Simulation summary

Compound & Space group & Case & Method & Remark & Substitution energy [eV] \\
\hline
beta-As$_{2}$Te$_{3}$ & - & Ir$_{Te}$ center (6-fold site), 1 in every 21 substituted & HSE06+D3(BJ) & doubtful: it includes the strain energy of another functional's geometry & 1.0 \\
Fe3Al & Fm-3m & V substituting for Fe (next to 4 Al and 4 Fe), 1 in 24 & MACE-MPA-0 (machine-learned potential) & - & 0.3 \\
Pt2Ni2Cu2Al9 & P-3m1 & Zn substituting for Al (next to 6 Ni), 1 in 27 & PBEsol & - & 0.8 \\
pyrite-type PdSe$_{2}$ & - & Pb$_{Pd}$ center, 1 in every 8 substituted & MS2 & doubtful: it includes the strain energy of another functional's geometry & 0.6 \\
Mg$_{3}$Ga & #59 & Sn$_{Ga}$ center, 1 in every 8 substituted & PET-MAD-S 1.6 (machine-learned potential) & - & 0.0 \\
wurtz-stannite Ag$_{2}$CdSiS$_{4}$ & - & Mg$_{Ag}$ center, 1 in every 8 substituted & r²SCAN+rVV10 & - & -0.9 \\
β-GaS & - & Re$_{Ga}$ center, 1 in every 16 substituted & r²SCAN+D3(BJ) & doubtful & 3.9 \\
BaAu$_{4}$In$_{6}$ & #187 & Ag$_{In}$ center (11-fold site), 1 in every 18 substituted & r²SCAN+rVV10+SOC & doubtful: it includes the strain energy of another functional's geometry & 0.2 \\
8H-ZnS & - & Mo$_{Zn}$ center (site 2 of 4), 1 in every 24 substituted & HSE06 & doubtful: it includes the strain energy of another functional's geometry & 3.4 \\
Y$_{2}$Ni$_{2}$O$_{7}$ & #227 & S$_{O}$ center (next to 2 Ni), 1 in every 28 substituted & vdW-DF2 & doubtful: it includes the strain energy of another functional's geometry & 3.2 \\
AgGa3As2Se2 & P-4m2 & In substituting for Ga (next to 2 As and 2 Se), 1 in 12 & PET-MAD-S 1.6+D3(BJ) (machine-learned potential) & - & 0.1 \\
CoNiSi & #62 & Pd$_{Si}$ center, 1 in every 8 substituted & r²SCAN & doubtful: it includes the strain energy of another functional's geometry & 1.7 \\
MgCd$_{4}$Zn$_{3}$S$_{8}$ & #6 & Hg$_{Cd}$ center (site 3 of 4), 1 in every 8 substituted & r²SCAN+D3(BJ)+SOC & doubtful: it includes the strain energy of another functional's geometry & 1.1 \\
Ti$_{3}$Ir$_{2}$In$_{3}$ & #189 & Nb$_{Ti}$ center, 1 in every 9 substituted & MACE-MPA-0 (machine-learned potential) & - & 0.7 \\
Cd5Hg3Se2Te6 & Pmm2 & P substituting for Te (site 2 of 4), 1 in 12 & PET-OMat-S (machine-learned potential) & - & 1.2 \\
Mg3VRh4 & R-3m & Au substituting for Rh (next to 7 Mg, 6 Rh and 1 V), 1 in 16 & r²SCAN & - & 0.2 \\
Sr3CoZnO6 & R-3c & In substituting for Zn, 1 in 4 & PBEsol & - & -1.0 \\
CsBeBr$_{3}$ & #36 & Se$_{Br}$ center (next to 2 Be), 1 in every 18 substituted & PBEsol & - & 2.2 \\
La$_{6}$Bi$_{2}$AsTe$_{3}$ & #2 & Pb$_{Bi}$ center, 1 in every 6 substituted & PBEsol & - & 0.9 \\
PdBiS & #198 & Cl$_{S}$ center, 1 in every 8 substituted & PET-OMat-S (machine-learned potential) & - & -0.2 \\
ZrVAg & #129 & Nb$_{V}$ center, 1 in every 8 substituted & HSE06 & - & 0.1 \\